HSE06 on r2SCAN geometries run on low-density a-InGaZnO4 model with ρ = 5.24 g·cm⁻³, In atom (neighbours O at 2.14, 2.18, 2.22, 2.23, 2.27 and 2.51 Å; nearest metal Ga at 2.97 Å; 5.29 Å from the defect) at an O vacancy (charge +1; the missing O was bonded to 1 Ga and 2 Zn; nearest metals Ga at 1.8 Å, Zn at 2.0 Å, Zn at 2.2 Å, Zn at 3.0 Å and Ga at 3.6 Å) (remark: not checked against measurements; a learned potential made the glass; this method's Ga and In couplings were 30 to 70% too small in two measured radicals; the isotropic part lacks core polarization; this form is never the stable one in HSE06) finished: isotropic hyperfine parameter a for In-115 = 48.4 MHz, ¹¹⁵In HFCC (smallest-magnitude principal component) = 47.7 MHz, A_mid(¹¹⁵In) (hyperfine principal value of intermediate magnitude) = 47.9 MHz, strongest principal hyperfine coupling to the indium-115 nucleus = 49.4 MHz